Relaxed structures from a DFT study of Co on Si's site near the interface of pseudomorphic Si0.75Ge0.25 on Si(001)

They can include metastable forms and reference structures, such as a clean host or a free molecule. Learned potentials proposed many of the starting structures, and made any amorphous part.

A periodic cell (CoGe30Si209, charge -3), relaxed in r2SCAN:
240
Lattice="12.174 0 0 0 12.174 0 0 0 32.9198" pbc="T T T"
Si 7.922 0.595 0.693
Si 11.57 1.852 0.695
Si 3.045 3.028 0.715
Si 6.686 4.283 0.696
Ge 10.349 5.473 0.72
Si 1.835 6.68 0.714
Si 5.476 7.921 0.713
Ge 9.127 9.131 0.718
Ge 0.635 10.304 0.694
Si 4.276 11.559 0.718
Ge 0.023 0.022 2.092
Si 3.672 1.209 2.083
Ge 7.322 2.44 2.09
Si 10.979 3.63 2.111
Si 2.417 4.846 2.066
Si 6.116 6.104 2.064
Si 9.759 7.307 2.13
Si 1.239 8.474 2.115
Si 4.866 9.733 2.094
Si 8.482 10.974 2.096
Ge 4.26 5.488 3.446
Si 7.923 6.703 3.449
Si 1.881 0.599 3.468
Si 5.482 1.789 3.468
Si 9.179 3.024 3.485
Si 0.616 4.268 3.464
Si 11.592 7.889 3.486
Si 3.051 9.125 3.473
Si 6.683 10.343 3.469
Ge 10.32 11.561 3.504
Si 7.313 8.51 4.803
Si 10.99 9.706 4.84
Si 2.479 10.962 4.831
Si 6.102 12.167 4.846
Si 9.74 1.237 4.9
Ge 1.233 2.423 4.867
Ge 4.885 3.617 4.886
Ge 8.55 4.87 4.864
Si 0.021 6.07 4.862
Si 3.627 7.31 4.851
Si 7.907 0.626 6.228
Si 1.838 6.672 6.235
Ge 5.498 7.872 6.217
Ge 9.158 9.073 6.217
Ge 0.638 10.359 6.239
Si 4.275 11.601 6.207
Si 11.566 1.81 6.27
Si 3.047 3.037 6.294
Si 6.724 4.239 6.274
Si 10.405 5.455 6.262
Si 3.67 1.206 7.625
Si 7.323 2.421 7.626
Si 11.001 3.633 7.634
Si 2.449 4.866 7.634
Si 6.101 6.039 7.636
Si 9.753 7.241 7.633
Si 1.227 8.486 7.596
Ge 4.898 9.774 7.61
Ge 8.558 10.968 7.632
Si 0.024 0.022 7.663
Si 1.857 0.63 9.019
Si 5.492 1.827 8.981
Si 9.173 3.001 8.974
Si 0.64 4.255 9.021
Si 4.282 5.431 8.998
Si 7.933 6.637 8.976
Ge 11.588 7.894 9.03
Ge 3.023 9.13 9.011
Si 6.728 10.339 9.013
Si 10.399 11.562 9.042
Si 8.558 4.815 10.312
Ge 6.127 0.004 10.393
Si 9.757 1.204 10.383
Si 1.298 2.463 10.398
Si 4.89 3.616 10.376
Si 0.08 6.059 10.427
Ge 3.674 7.257 10.418
Ge 7.319 8.479 10.387
Si 10.969 9.744 10.427
Si 2.395 10.971 10.39
Si 6.769 4.207 11.669
Ge 10.348 5.498 11.742
Si 7.966 0.615 11.798
Ge 11.619 1.802 11.762
Si 3.087 3.099 11.815
Si 5.516 7.801 11.816
Si 9.142 9.139 11.784
Si 0.623 10.324 11.787
Ge 4.234 11.543 11.793
Si 1.878 6.628 11.857
Si 3.639 1.239 13.15
Si 7.337 2.448 13.122
Si 6.028 5.88 13.086
Si 9.665 7.309 13.148
Si 1.247 8.499 13.137
Ge 11.022 3.676 13.2
Ge 4.867 9.644 13.2
Si 8.525 10.95 13.156
Si 0.025 12.126 13.171
Si 2.721 4.931 13.31
Si 1.845 0.573 14.522
Ge 5.458 1.927 14.545
Si 9.115 3.086 14.53
Si 0.761 4.299 14.514
Co 4.389 5.698 14.538
Si 7.819 6.662 14.487
Ge 11.536 7.926 14.509
Si 6.709 10.36 14.549
Si 10.351 11.551 14.515
Si 3.015 9.025 14.597
Si 4.77 3.915 15.768
Si 6.059 0.013 15.898
Ge 9.709 1.224 15.899
Ge 1.234 2.429 15.915
Si 8.481 4.894 15.896
Ge 0.01 6.063 15.938
Si 7.255 8.494 15.882
Si 10.922 9.758 15.918
Si 2.424 10.918 15.896
Si 3.552 7.151 15.967
Si 6.625 4.3 17.22
Si 5.413 7.906 17.248
Si 7.854 0.607 17.284
Si 11.548 1.84 17.298
Si 3.097 3.108 17.251
Si 10.296 5.47 17.277
Si 9.084 9.119 17.253
Si 0.583 10.364 17.271
Si 4.235 11.571 17.26
Si 1.781 6.741 17.387
Si 12.153 0.01 18.641
Si 3.646 1.248 18.607
Si 7.254 2.464 18.602
Si 10.923 3.661 18.647
Si 6.064 6.107 18.625
Si 9.712 7.31 18.632
Si 4.845 9.744 18.623
Si 8.486 10.951 18.628
Si 2.409 4.872 18.661
Si 1.163 8.569 18.688
Si 1.817 0.633 19.982
Si 5.458 1.838 19.991
Si 9.085 3.05 19.985
Si 0.579 4.267 20.009
Si 4.245 5.491 20
Si 7.884 6.708 19.994
Si 11.517 7.933 20.021
Si 3.024 9.155 20.005
Si 6.666 10.353 19.996
Si 10.318 11.569 19.989
Si 9.707 1.224 21.348
Si 6.07 0.013 21.354
Si 1.193 2.44 21.362
Si 4.85 3.662 21.358
Si 8.497 4.879 21.353
Si 12.149 6.099 21.364
Si 3.633 7.318 21.359
Si 7.28 8.531 21.361
Si 10.917 9.757 21.375
Si 2.421 10.983 21.358
Si 7.892 0.616 22.721
Si 11.538 1.828 22.715
Si 3.023 3.055 22.719
Si 6.677 4.268 22.721
Si 10.324 5.484 22.72
Si 1.807 6.708 22.72
Si 5.457 7.923 22.723
Si 9.099 9.143 22.733
Si 0.59 10.363 22.715
Si 4.246 11.584 22.721
Si 12.155 0.009 24.083
Si 3.637 1.231 24.084
Si 7.288 2.443 24.083
Si 10.938 3.657 24.08
Si 2.417 4.88 24.081
Si 6.071 6.095 24.083
Si 9.72 7.311 24.084
Si 1.2 8.536 24.079
Si 4.853 9.752 24.081
Si 8.499 10.969 24.092
Si 1.811 0.619 25.443
Si 5.465 1.834 25.446
Si 9.117 3.047 25.445
Si 0.593 4.268 25.442
Si 4.247 5.484 25.443
Si 7.899 6.7 25.448
Si 11.55 7.92 25.442
Si 3.029 9.142 25.441
Si 10.333 11.573 25.448
Si 6.677 10.356 25.45
Si 6.073 0.008 26.81
Si 9.729 1.224 26.81
Si 1.208 2.445 26.806
Si 4.859 3.659 26.806
Si 8.51 4.871 26.807
Si 12.162 6.093 26.804
Si 3.641 7.313 26.8
Si 7.295 8.527 26.807
Si 10.946 9.745 26.806
Si 2.424 10.967 26.805
Si 7.902 0.612 28.169
Si 11.559 1.834 28.17
Si 3.037 3.05 28.169
Si 6.686 4.261 28.17
Si 10.338 5.477 28.166
Si 1.819 6.702 28.164
Si 5.47 7.913 28.164
Si 9.123 9.135 28.169
Si 0.602 10.354 28.166
Si 4.25 11.571 28.172
Si 0 0.006 29.529
Si 3.648 1.225 29.534
Si 7.295 2.435 29.535
Si 10.953 3.657 29.539
Si 2.433 4.878 29.528
Si 6.076 6.086 29.529
Si 9.73 7.303 29.526
Si 1.217 8.528 29.528
Si 4.868 9.739 29.524
Si 8.518 10.962 29.533
Si 1.827 0.61 30.895
Si 5.474 1.827 30.905
Si 9.124 3.041 30.896
Si 0.615 4.265 30.893
Si 4.256 5.48 30.9
Si 7.902 6.696 30.887
Si 11.563 7.907 30.879
Si 3.051 9.125 30.891
Si 6.691 10.349 30.89
Si 10.351 11.574 30.889
Si 8.498 4.867 32.242
Si 0.022 6.097 32.248
Si 7.279 8.514 32.246
Si 10.957 9.734 32.221
Si 2.476 10.961 32.243
Si 9.746 1.219 32.261
Si 1.224 2.438 32.257
Si 4.861 3.653 32.267
Si 3.653 7.304 32.27
Si 6.091 12.169 32.262

A periodic cell (CoGe30Si209, charge -2, net moment 5 μB), relaxed in r2SCAN:
240
Lattice="12.174 0 0 0 12.174 0 0 0 32.9198" pbc="T T T"
Si 7.915 0.599 0.692
Si 11.563 1.855 0.697
Si 3.038 3.033 0.715
Si 6.679 4.287 0.694
Ge 10.343 5.476 0.718
Si 1.829 6.685 0.714
Si 5.47 7.926 0.711
Ge 9.121 9.135 0.718
Ge 0.628 10.309 0.695
Si 4.269 11.566 0.72
Ge 0.012 0.026 2.093
Si 3.659 1.216 2.086
Ge 7.309 2.444 2.088
Si 10.969 3.634 2.11
Si 2.407 4.85 2.067
Si 6.104 6.108 2.061
Si 9.748 7.309 2.125
Si 1.23 8.48 2.114
Si 4.856 9.739 2.093
Si 8.472 10.979 2.094
Ge 4.248 5.497 3.446
Si 7.91 6.711 3.444
Si 1.864 0.61 3.473
Si 5.468 1.798 3.468
Si 9.163 3.032 3.481
Si 0.603 4.276 3.466
Si 11.579 7.894 3.481
Si 3.039 9.136 3.473
Si 6.67 10.353 3.467
Ge 10.306 11.568 3.504
Si 6.087 0.003 4.846
Si 3.611 7.319 4.85
Si 7.294 8.517 4.798
Si 10.972 9.708 4.835
Si 2.465 10.973 4.832
Si 9.721 1.246 4.898
Ge 1.21 2.434 4.875
Ge 4.869 3.626 4.885
Ge 8.531 4.879 4.861
Si 0.003 6.077 4.863
Si 7.888 0.644 6.227
Si 1.821 6.682 6.233
Ge 5.479 7.885 6.215
Ge 9.134 9.081 6.21
Ge 0.619 10.363 6.229
Si 4.261 11.615 6.209
Si 11.535 1.826 6.277
Si 3.03 3.049 6.293
Si 6.706 4.254 6.272
Si 10.381 5.465 6.26
Si 12.172 0.024 7.646
Si 3.656 1.224 7.628
Si 7.302 2.439 7.629
Si 10.96 3.651 7.645
Si 2.429 4.877 7.634
Si 6.078 6.053 7.636
Si 9.719 7.249 7.628
Si 1.209 8.497 7.593
Ge 4.88 9.786 7.61
Ge 8.539 10.98 7.618
Si 1.831 0.623 8.993
Si 5.474 1.859 8.991
Si 9.127 3.032 9.003
Si 0.613 4.265 9.012
Si 4.26 5.445 9.001
Si 7.903 6.651 8.987
Ge 11.554 7.912 9.01
Ge 3.008 9.136 9.014
Si 6.712 10.361 9.005
Si 10.376 11.575 9.03
Ge 6.113 0.028 10.384
Si 9.729 1.212 10.375
Si 1.253 2.444 10.361
Si 4.861 3.646 10.397
Si 8.482 4.841 10.365
Si 0.03 6.077 10.397
Ge 3.664 7.266 10.427
Ge 7.311 8.511 10.381
Si 10.955 9.761 10.417
Si 2.38 10.984 10.381
Ge 10.32 5.507 11.742
Si 7.947 0.632 11.795
Ge 11.588 1.799 11.75
Si 3.03 3.063 11.768
Si 6.679 4.27 11.769
Si 1.818 6.656 11.812
Si 5.513 7.857 11.81
Si 9.138 9.158 11.783
Si 0.612 10.336 11.777
Ge 4.221 11.577 11.775
Si 3.612 1.247 13.15
Si 7.303 2.455 13.133
Si 9.703 7.338 13.149
Si 1.257 8.52 13.131
Ge 10.948 3.656 13.186
Si 2.489 4.868 13.178
Si 6.058 6.049 13.19
Ge 4.878 9.702 13.184
Si 8.527 10.969 13.155
Si 0.012 12.135 13.165
Si 1.827 0.584 14.519
Ge 5.465 1.839 14.544
Si 9.079 3.071 14.537
Si 0.659 4.263 14.502
Co 4.262 5.484 14.524
Si 7.897 6.697 14.51
Ge 11.566 7.946 14.508
Si 10.353 11.555 14.517
Si 3.03 9.098 14.571
Si 6.73 10.349 14.551
Ge 9.715 1.222 15.907
Ge 1.232 2.432 15.915
Si 4.848 3.726 15.885
Si 8.502 4.892 15.902
Ge 0.028 6.067 15.921
Si 3.677 7.257 15.876
Si 7.309 8.51 15.899
Si 10.947 9.768 15.92
Si 2.432 10.949 15.893
Si 6.083 12.145 15.915
Si 7.875 0.595 17.298
Si 11.56 1.83 17.304
Si 3.094 3.049 17.288
Si 6.678 4.272 17.258
Si 10.326 5.466 17.279
Si 1.88 6.705 17.287
Si 5.466 7.922 17.255
Si 9.126 9.128 17.269
Si 0.611 10.357 17.27
Si 4.252 11.554 17.268
Si 3.655 1.209 18.639
Si 7.296 2.448 18.633
Si 2.448 4.867 18.642
Si 6.084 6.099 18.624
Si 9.739 7.303 18.634
Si 1.223 8.525 18.633
Si 4.873 9.738 18.635
Si 8.514 10.947 18.644
Si -0.001 12.172 18.646
Si 10.948 3.655 18.651
Si 1.829 0.606 20.002
Si 5.479 1.827 20
Si 9.123 3.04 20.004
Si 0.614 4.266 19.997
Si 4.269 5.483 20.001
Si 7.908 6.699 19.994
Si 11.568 7.914 19.993
Si 3.046 9.134 19.997
Si 6.691 10.348 20.007
Si 10.344 11.56 20.001
Si 6.09 0.004 21.365
Si 9.737 1.214 21.363
Si 1.218 2.436 21.359
Si 4.871 3.654 21.361
Si 8.518 4.872 21.358
Si 0.001 6.089 21.359
Si 3.652 7.306 21.36
Si 7.301 8.52 21.363
Si 10.955 9.735 21.362
Si 2.436 10.955 21.364
Si 7.915 0.608 22.728
Si 11.566 1.826 22.721
Si 3.043 3.047 22.721
Si 6.696 4.261 22.724
Si 10.347 5.479 22.719
Si 1.826 6.698 22.722
Si 5.476 7.914 22.724
Si 9.128 9.129 22.724
Si 0.608 10.346 22.723
Si 4.262 11.568 22.723
Si -0.001 0 24.084
Si 3.651 1.22 24.083
Si 7.306 2.435 24.086
Si 10.956 3.653 24.083
Si 2.433 4.871 24.083
Si 6.086 6.087 24.085
Si 9.738 7.302 24.084
Si 1.216 8.522 24.086
Si 4.87 9.741 24.084
Si 8.522 10.955 24.088
Si 1.825 0.612 25.445
Si 5.478 1.826 25.445
Si 9.131 3.043 25.447
Si 0.608 4.263 25.445
Si 4.26 5.478 25.445
Si 7.913 6.694 25.447
Si 11.564 7.913 25.447
Si 3.043 9.133 25.444
Si 6.695 10.347 25.448
Si 10.349 11.567 25.448
Si 6.085 0 26.808
Si 9.739 1.218 26.811
Si 1.217 2.438 26.808
Si 4.869 3.651 26.806
Si 8.519 4.866 26.809
Si 12.172 6.087 26.809
Si 3.651 7.306 26.804
Si 7.306 8.52 26.808
Si 10.957 9.74 26.809
Si 2.435 10.96 26.806
Si 7.91 0.609 28.169
Si 11.567 1.83 28.172
Si 3.045 3.046 28.169
Si 6.692 4.258 28.17
Si 10.345 5.475 28.169
Si 1.827 6.699 28.167
Si 5.478 7.91 28.164
Si 9.13 9.133 28.171
Si 0.611 10.35 28.168
Si 4.258 11.567 28.171
Si 0.004 0.002 29.53
Si 3.652 1.221 29.534
Si 7.298 2.431 29.534
Si 10.955 3.653 29.539
Si 2.436 4.873 29.529
Si 6.079 6.083 29.529
Si 9.733 7.301 29.527
Si 1.22 8.525 29.53
Si 4.871 9.736 29.524
Si 8.52 10.96 29.533
Si 1.828 0.61 30.896
Si 5.474 1.827 30.904
Si 9.124 3.04 30.895
Si 0.615 4.265 30.894
Si 4.256 5.48 30.901
Si 7.902 6.697 30.886
Si 11.563 7.909 30.88
Si 3.053 9.126 30.892
Si 6.691 10.35 30.89
Si 10.351 11.574 30.888
Si 8.494 4.866 32.241
Si 0.019 6.097 32.249
Si 7.275 8.515 32.245
Si 10.953 9.735 32.224
Si 2.472 10.961 32.244
Si 9.742 1.219 32.262
Si 1.219 2.438 32.258
Si 4.856 3.653 32.267
Si 3.649 7.304 32.27
Si 6.086 12.171 32.262

A periodic cell (CoGe30Si209, charge -3, net moment 2 μB), relaxed in r2SCAN:
240
Lattice="12.174 0 0 0 12.174 0 0 0 32.9198" pbc="T T T"
Si 7.915 0.6 0.693
Si 11.563 1.855 0.697
Si 3.038 3.033 0.716
Si 6.679 4.287 0.695
Ge 10.343 5.476 0.719
Si 1.829 6.685 0.715
Si 5.469 7.926 0.712
Ge 9.12 9.136 0.719
Ge 0.628 10.31 0.697
Si 4.268 11.566 0.72
Ge 0.012 0.027 2.095
Si 3.659 1.216 2.087
Ge 7.309 2.444 2.09
Si 10.969 3.635 2.112
Si 2.407 4.851 2.069
Si 6.104 6.109 2.063
Si 9.748 7.309 2.127
Si 1.229 8.48 2.116
Si 4.854 9.739 2.094
Si 8.472 10.979 2.095
Ge 4.248 5.497 3.449
Si 7.908 6.711 3.446
Si 1.865 0.61 3.474
Si 5.468 1.799 3.47
Si 9.164 3.033 3.483
Si 0.603 4.276 3.468
Si 11.578 7.894 3.483
Si 3.039 9.136 3.476
Si 6.669 10.354 3.468
Ge 10.305 11.568 3.506
Si 6.087 0.004 4.849
Si 7.291 8.518 4.8
Si 10.971 9.707 4.837
Si 2.465 10.974 4.834
Si 9.721 1.247 4.9
Ge 1.212 2.434 4.877
Ge 4.869 3.627 4.889
Ge 8.53 4.879 4.864
Si 0.004 6.078 4.866
Si 3.611 7.32 4.854
Si 7.888 0.645 6.23
Si 1.821 6.682 6.238
Ge 5.479 7.886 6.22
Ge 9.13 9.083 6.212
Ge 0.618 10.363 6.232
Si 4.26 11.615 6.213
Si 11.537 1.825 6.278
Si 3.03 3.05 6.298
Si 6.706 4.255 6.277
Si 10.381 5.466 6.262
Si 12.173 0.023 7.65
Si 3.656 1.225 7.633
Si 7.302 2.439 7.634
Si 10.963 3.649 7.646
Si 2.43 4.878 7.639
Si 6.077 6.053 7.642
Si 9.716 7.252 7.627
Si 1.209 8.498 7.599
Ge 4.878 9.787 7.616
Ge 8.538 10.982 7.623
Si 1.829 0.625 8.998
Si 5.473 1.862 8.999
Si 9.131 3.033 9.003
Si 0.612 4.266 9.015
Si 4.26 5.446 9.01
Si 7.904 6.651 8.99
Ge 11.549 7.913 9.009
Ge 3.008 9.133 9.023
Si 6.713 10.36 9.011
Si 10.376 11.576 9.036
Ge 6.111 0.028 10.39
Si 9.73 1.215 10.38
Si 1.26 2.449 10.368
Si 4.864 3.647 10.408
Si 8.482 4.837 10.364
Si 0.028 6.082 10.395
Ge 3.661 7.265 10.44
Ge 7.303 8.508 10.386
Si 10.954 9.76 10.422
Si 2.382 10.985 10.387
Ge 10.319 5.507 11.741
Si 7.945 0.636 11.801
Ge 11.59 1.806 11.754
Si 3.026 3.082 11.781
Si 6.684 4.287 11.773
Si 1.81 6.64 11.815
Si 5.518 7.839 11.824
Si 9.136 9.153 11.785
Si 0.613 10.334 11.783
Ge 4.221 11.577 11.787
Si 7.295 2.461 13.132
Si 1.265 8.516 13.13
Si 3.616 1.258 13.153
Ge 10.952 3.663 13.195
Si 2.534 4.894 13.205
Si 6.015 6.029 13.218
Si 9.7 7.333 13.156
Ge 4.874 9.692 13.187
Si 8.525 10.968 13.156
Si 0.014 12.137 13.166
Si 1.83 0.589 14.521
Si 9.074 3.074 14.534
Si 0.677 4.275 14.489
Co 4.266 5.478 14.525
Si 7.883 6.687 14.499
Ge 11.57 7.943 14.505
Si 10.353 11.555 14.517
Ge 5.46 1.857 14.558
Si 3.033 9.08 14.583
Si 6.728 10.344 14.553
Si 3.686 7.209 15.847
Ge 9.715 1.224 15.904
Ge 1.24 2.444 15.91
Si 4.841 3.773 15.864
Si 8.495 4.892 15.904
Ge 0.037 6.067 15.924
Si 7.303 8.499 15.896
Si 10.948 9.766 15.918
Si 2.433 10.945 15.886
Si 6.083 12.149 15.908
Si 5.45 7.914 17.242
Si 7.875 0.594 17.296
Si 11.566 1.834 17.296
Si 3.11 3.056 17.278
Si 6.671 4.256 17.258
Si 10.327 5.465 17.271
Si 1.892 6.721 17.282
Si 9.122 9.124 17.262
Si 0.612 10.357 17.268
Si 4.252 11.554 17.265
Si 0.001 0 18.641
Si 3.655 1.214 18.632
Si 7.303 2.447 18.635
Si 10.949 3.656 18.647
Si 2.447 4.87 18.631
Si 6.086 6.095 18.613
Si 9.739 7.302 18.63
Si 1.218 8.524 18.633
Si 4.875 9.732 18.627
Si 8.514 10.945 18.639
Si 1.832 0.606 19.998
Si 5.48 1.825 19.996
Si 9.127 3.035 20.005
Si 0.617 4.267 19.991
Si 4.269 5.482 19.992
Si 7.905 6.698 19.986
Si 11.565 7.917 19.992
Si 3.045 9.135 19.993
Si 6.688 10.348 20.002
Si 10.345 11.56 19.996
Si 6.092 0.004 21.361
Si 9.742 1.212 21.364
Si 1.218 2.436 21.354
Si 4.871 3.655 21.355
Si 8.519 4.872 21.353
Si 0.001 6.089 21.354
Si 3.652 7.306 21.354
Si 7.302 8.52 21.358
Si 10.952 9.736 21.36
Si 2.436 10.954 21.361
Si 7.915 0.608 22.726
Si 11.57 1.824 22.72
Si 3.044 3.046 22.716
Si 6.696 4.261 22.719
Si 10.347 5.479 22.715
Si 1.827 6.698 22.717
Si 5.476 7.913 22.719
Si 9.126 9.131 22.722
Si 0.608 10.345 22.72
Si 4.263 11.568 22.72
Si 3.652 1.22 24.08
Si 7.306 2.436 24.083
Si 10.956 3.652 24.079
Si 2.433 4.871 24.079
Si 6.086 6.087 24.081
Si 9.739 7.303 24.081
Si 1.216 8.52 24.083
Si 4.87 9.741 24.081
Si 8.521 10.956 24.087
Si 0.002 12.173 24.083
Si 1.827 0.611 25.444
Si 5.478 1.827 25.442
Si 9.132 3.043 25.444
Si 0.608 4.263 25.442
Si 4.26 5.478 25.441
Si 7.913 6.694 25.444
Si 11.564 7.912 25.445
Si 3.043 9.133 25.442
Si 6.694 10.347 25.446
Si 10.349 11.567 25.447
Si 6.084 0 26.806
Si 9.739 1.219 26.809
Si 1.217 2.438 26.806
Si 4.869 3.652 26.804
Si 8.52 4.867 26.807
Si 12.172 6.086 26.807
Si 3.651 7.305 26.802
Si 7.306 8.52 26.806
Si 10.957 9.739 26.807
Si 2.436 10.959 26.805
Si 7.91 0.609 28.168
Si 11.567 1.831 28.17
Si 3.045 3.046 28.167
Si 6.692 4.258 28.168
Si 10.345 5.474 28.168
Si 1.827 6.699 28.166
Si 5.478 7.91 28.163
Si 9.13 9.132 28.169
Si 0.611 10.35 28.166
Si 4.259 11.567 28.171
Si 0.004 0.003 29.529
Si 3.652 1.221 29.534
Si 7.298 2.431 29.533
Si 10.955 3.653 29.539
Si 2.436 4.874 29.528
Si 6.079 6.083 29.528
Si 9.733 7.301 29.527
Si 1.221 8.525 29.529
Si 4.872 9.735 29.524
Si 8.521 10.959 29.532
Si 1.827 0.611 30.896
Si 5.474 1.827 30.904
Si 9.123 3.04 30.895
Si 0.615 4.265 30.894
Si 4.256 5.48 30.9
Si 7.902 6.697 30.886
Si 11.564 7.909 30.88
Si 3.052 9.126 30.892
Si 6.691 10.35 30.89
Si 10.351 11.574 30.889
Si 8.494 4.866 32.242
Si 0.019 6.098 32.249
Si 7.275 8.515 32.246
Si 10.953 9.736 32.224
Si 2.472 10.961 32.244
Si 9.742 1.219 32.263
Si 1.219 2.438 32.258
Si 4.856 3.653 32.267
Si 3.649 7.304 32.27
Si 6.086 12.171 32.262
